Simulation summary

Co2Sn3 (space group P6_3/mmc, no. 194) by r2SCAN meta-GGA → states at Fermi level with spin-orbit coupling 0.34 per eV per atom
CuAu4Zn7 (space group P-1, no. 2) by r2SCAN meta-GGA → states at Fermi level with spin-orbit coupling 0.22 per eV per atom
ScPtCu2 (space group Pmmn, no. 59) by r2SCAN meta-GGA → states at Fermi level with spin-orbit coupling 0.41 per eV per atom, cohesive energy with spin-orbit coupling 4.84 eV/atom
Ti4VIr3 (space group I4/mmm) by r2SCAN meta-GGA → states at Fermi level with spin-orbit coupling 0.41 per eV per atom, cohesive energy with spin-orbit coupling 6.13 eV/atom
Ca2Rh2Bi (space group C2/c, no. 15) by r2SCAN meta-GGA → states at Fermi level with spin-orbit coupling 0.32 per eV per atom
HfTiCu4 (space group Cmmm, no. 65) by r2SCAN meta-GGA → states at Fermi level with spin-orbit coupling 0.27 per eV per atom, cohesive energy with spin-orbit coupling 4.49 eV/atom
TaRhPd2 (space group P4/mmm, no. 123) by r2SCAN meta-GGA → states at Fermi level with spin-orbit coupling 0.14 per eV per atom
Mn2Pd8Te (space group C2/m, no. 12) by r2SCAN meta-GGA → states at Fermi level with spin-orbit coupling 0.44 per eV per atom
Y2PtGa3 (space group Fmmm, no. 69) by r2SCAN meta-GGA → states at Fermi level with spin-orbit coupling 0.38 per eV per atom
Ag5PTe6 (space group C2/m, no. 12) by r2SCAN+rVV10 → states at Fermi level with spin-orbit coupling 0.47 per eV per atom
La5AuSn2 (space group Pbam) by r2SCAN meta-GGA → states at Fermi level with spin-orbit coupling 0.61 per eV per atom
LiTh2Ir4Si3 (space group P-4m2, no. 115) by r2SCAN meta-GGA → states at Fermi level with spin-orbit coupling 0.48 per eV per atom
Sr8AuGa2 (space group Cm, no. 8) by r2SCAN meta-GGA → states at Fermi level with spin-orbit coupling 0.65 per eV per atom
Ga3Sn (space group Cmcm) by r2SCAN meta-GGA → states at Fermi level with spin-orbit coupling 0.42 per eV per atom
La2Pt2Bi (space group P4/mbm, no. 127) by r2SCAN+rVV10 → states at Fermi level with spin-orbit coupling 0.54 per eV per atom
PaNp5S6 (space group C2/m, no. 12) by r2SCAN meta-GGA → states at Fermi level with spin-orbit coupling 0.66 per eV per atom
Sr2PtAgZn6 (space group C2/m, no. 12) by r2SCAN meta-GGA → states at Fermi level with spin-orbit coupling 0.48 per eV per atom
BaCu4Sn2 (space group I4/mcm, no. 140) by r2SCAN meta-GGA → states at Fermi level with spin-orbit coupling 0.33 per eV per atom
Mg2HfRh4Sn (space group P4/mmm, no. 123) by r2SCAN meta-GGA → states at Fermi level with spin-orbit coupling 0.26 per eV per atom
L11 CoPt (space group R-3m, no. 166) by r2SCAN meta-GGA → states at Fermi level with spin-orbit coupling 0.89 per eV per atom, cohesive energy with spin-orbit coupling 4.93 eV/atom
Ca2LaAu3 (space group Cmmm, no. 65) by r2SCAN meta-GGA → states at Fermi level with spin-orbit coupling 0.59 per eV per atom
CaRh2Bi2 (space group P2_1/m, no. 11) by r2SCAN meta-GGA → states at Fermi level with spin-orbit coupling 0.59 per eV per atom
Nb8Au (space group I4/mmm, no. 139) by r2SCAN meta-GGA → states at Fermi level with spin-orbit coupling 0.81 per eV per atom
Co3Pt (space group Pmm2) by r2SCAN meta-GGA → states at Fermi level with spin-orbit coupling 0.68 per eV per atom, cohesive energy with spin-orbit coupling 4.80 eV/atom
Ho7Au2Te2 (space group C2/m, no. 12) by r2SCAN meta-GGA (remark: 4f levels left out) → states at Fermi level with spin-orbit coupling 0.60 per eV per atom
EuZnSb2 (space group P4/nmm, no. 129) by r2SCAN+rVV10 → states at Fermi level with spin-orbit coupling 0.43 per eV per atom
Hf3Zr2Ga3 (space group P6_3/mcm, no. 193) by r2SCAN meta-GGA → states at Fermi level with spin-orbit coupling 0.63 per eV per atom
ZrTa4Mn5 (space group P4/mmm, no. 123) by r2SCAN meta-GGA → states at Fermi level with spin-orbit coupling 0.36 per eV per atom, cohesive energy with spin-orbit coupling 5.26 eV/atom
Hf2ZrFe (space group Cmcm, no. 63) by r2SCAN meta-GGA → states at Fermi level with spin-orbit coupling 0.93 per eV per atom, cohesive energy with spin-orbit coupling 5.58 eV/atom
YAuZn4 (space group Cmcm, no. 63) by r2SCAN meta-GGA → states at Fermi level with spin-orbit coupling 0.49 per eV per atom
YNi4ZnSn2 (space group R-3m, no. 166) by r2SCAN meta-GGA → states at Fermi level with spin-orbit coupling 0.55 per eV per atom
NdRhSn (space group P-62m, no. 189) by r2SCAN meta-GGA → states at Fermi level with spin-orbit coupling 0.78 per eV per atom